{"compound": "LaZnGe", "space_group": "P-6m2", "method": "r²SCAN", "mean density of states in a window of roughly ±0.4 eV centred on EF [states/eV per atom]": 0.575, "frequency of the highest optical mode at Γ in the computed cell [cm^-1]": 238.7}
{"compound": "Au3Nb", "space_group": "No. 129", "method": "MACE-MPA-0 (machine-learned potential)", "remark": "without LO-TO splitting", "ω_max(Γ) [cm^-1]": 140}
{"compound": "Zn2CdBeTe4", "space_group": "No. 160", "method": "r²SCAN", "remark": "without LO-TO splitting", "ω_max(Γ) [cm^-1]": 465}
{"compound": "cubic Tl2SiF6", "space_group": "No. 225", "method": "r²SCAN", "lowest optical-branch frequency at the BZ center (negative for an imaginary mode) [cm^-1]": 48.00}